Calculated properties

compound	symmetry	case	functional	remark	ΔH_f [eV atom⁻¹]	measured
HAlO2	No. 36	nanosheet, 1 ML	PBE+D3	-	-2.26	-
Sn2Si2GeC3	No. 42	-	MACE-MPA-0 (machine-learned potential)	-	0.39	-
Nb8CN5	No. 21	-	PW91	doubtful: it includes the strain energy of another functional's geometry	-1.08	-
LiZrNbCu	No. 25	-	DFT-r2SCAN	doubtful: it includes the strain energy of another functional's geometry	0.22	-
MnSe (manganese(II) selenide)	No. 225	-	DFT-r2SCAN	doubtful: it includes the strain energy of another functional's geometry	-0.68	MnSe (α, Fm-3m): formation enthalpy = -171.5 kJ/mol (298.15 K)
NiSn4	No. 68	-	DFT-PBEsol	-	-0.16	-
AgTaO3 (silver tantalate)	No. 167	-	DFT-PBEsol	-	-2.00	-
LiCo2	P63/mmc	-	DFT-r2SCAN	doubtful: it includes the strain energy of another functional's geometry	0.18	-
Ba2Pt3O8	No. 166	-	SevenNet-0 (machine-learned potential)	-	-1.25	-
Ti3Co3Si2Ge	P-6	-	PET-OMat-S (machine-learned potential)	-	-0.73	-
Sr4Ti2TaNbO12	No. 139	-	DFT-PBE	doubtful: it includes the strain energy of another functional's geometry	-3.23	-
PdPtSbSn	No. 156	-	DFT-PBE	doubtful: it includes the strain energy of another functional's geometry	-0.38	-
Ag4CaCdN2I2	No. 139	-	DFT-PBE	-	0.06	-
Janus SnSSe	P3m1	-	PET-OMAD-S+D3(BJ) (machine-learned potential)	-	-0.47	-
Al2NP	No. 160	-	PBE+D3	doubtful: it includes the strain energy of another functional's geometry	-0.73	-
BaCaAl4Ga4	No. 65	-	DFT (LDA)	doubtful: it includes the strain energy of another functional's geometry	-0.37	-